First-principles data

Zn4Co (space group I4/mmm, no. 139)
functional: DFT-r2SCAN
unscreened Drude plasma energy: 5.77 eV
smallest principal Drude plasma energy ħω_p: 4.19 eV
lowest volume plasmon energy E_p: 13.13 eV
Q_LSP (−ε′/ε″) at 633 nm: 0.20
solar energy absorption of an opaque layer: 33 %
fraction of daylight transmitted by a 10-nm-thick film: 17 %

Pt3Pd3Mg2 (space group Pmmm, no. 47)
functional: DFT-r2SCAN
unscreened Drude plasma energy: 5.93 eV
smallest principal Drude plasma energy ħω_p: 5.56 eV
lowest volume plasmon energy E_p: 23.47 eV
Q_LSP (−ε′/ε″) at 633 nm: 0.46
solar energy absorption of an opaque layer: 30 %
fraction of daylight transmitted by a 10-nm-thick film: 23 %

ScTa2Ru2 (space group Cmcm)
functional: DFT-r2SCAN
unscreened Drude plasma energy: 3.46 eV
smallest principal Drude plasma energy ħω_p: 2.61 eV
lowest volume plasmon energy E_p: 15.62 eV
solar energy absorption of an opaque layer: 43 %
fraction of daylight transmitted by a 10-nm-thick film: 14 %
width of the energy range where the principal components of Re ε differ in sign: 0.00 eV

PbInRh3S2 (space group R-3m, no. 166)
functional: DFT-r2SCAN
unscreened Drude plasma energy: 1.99 eV
smallest principal Drude plasma energy ħω_p: 1.52 eV
Q_LSP (−ε′/ε″) at 633 nm: 0.26
solar energy absorption of an opaque layer: 49 %
fraction of daylight transmitted by a 10-nm-thick film: 34 %
mean interband ε″ (800–2500 nm): 29